We ran evGW@r²SCAN on Mo2VReTe8 (space group Imm2) (+2% biaxial strain in the (010) plane, other dimensions held) and found that its computed band gap is 0.70 eV.

We ran PBEsol+SOC on Fe6Co2PdNi (space group P4mm) and found that its computed band gap is 0.00 eV.

We ran HSE06 hybrid DFT on TaAg8 (space group I4/mmm) (-0.8% biaxial strain in the (001) plane) and found that its computed band gap is 0.00 eV.

When CsVAs2O7 (space group C2) ((010) in-plane biaxial strain of +4.5%) is calculated with HSE06 hybrid DFT, the computed band gap is 3.33 eV.

We ran PBE0 on LaIn2BiSe4 (space group P2/m) ((010) in-plane biaxial strain of +2.4%, no out-of-plane cell relaxation) and found that its computed band gap is 1.33 eV.

We ran DFT (PBEsol) on Li2NbF6 (space group P-31m) and found that its computed band gap is 0.00 eV.

We ran GLLB-SC on Pb4STe3 (space group P4/mmm) (-1% uniaxial strain along [001]) and found that its computed band gap is 0.71 eV.

When LaRuSi2 (space group Cmcm) (lattice parameters set to LaFeSi2 values) is calculated with HISS, the computed band gap is 0.00 eV.